We ran r²SCAN on LaNi4Cu [P-6m2] and found that its shear elastic modulus is 59 GPa and its E is 156 GPa.

When the (001) surface plane of Ti2TaC [C2/m, No. 12] is calculated with r²SCAN, the specific surface energy is 2.4 J/m².